First-principles data

1. tetragonal Fe1 Mg1 Pt2 [P4/mmm, no. 123]: r²SCAN resistivity–mean free path product along the worst axis 38.5 ×10⁻¹⁶ Ω m²
2. rhombohedral At2 Dy2 Si1 [R-3m, no. 166]: r²SCAN+rVV10 conduction-band effective mass parallel to the ab plane 0.21 m_e, electron effective mass along c 5.5 m_e
3. RbKTe2 [P-62m]: r²SCAN+rVV10 d<sub>NN</sub>(Te–Te) 2.79 angstrom, minimum K–Te interatomic distance 3.57 angstrom, minimum Rb–Te interatomic distance 3.65 angstrom
4. Mg2Pt2Ga3 [C2/m]: r²SCAN density of states at the Fermi level 0.25 per eV per atom